DFT results

Crystal & Space group & Case & Theory & Remark & ΔE$_{sub}$ [eV] \\
\hline
Bi2SSeCl2 & P3m1 & Y substituting for Bi (next to 3 Cl and 3 Se), 1 in 8 & MACE-MPA-0+D3(BJ) (machine-learned potential) & - & -4.23 \\
Sc$_2$GeTe & R-3m & $\mathrm{Sb_{Te}}$ center, on 1 of 7 sublattice sites & AM05 & doubtful: it includes the strain energy of another functional's geometry & 1.06 \\
PdPt$_5$ & P4/mmm & $\mathrm{Li_{Pd}}$ center, on 1 of 4 sublattice sites & PET-OMat-S (machine-learned potential) & - & -1.37 \\
CaBaS$_2$ & P6$_3$/mmc & $\mathrm{Y_{Ca}}$ center, on 1 of 8 sublattice sites & r²SCAN & - & 0.24 \\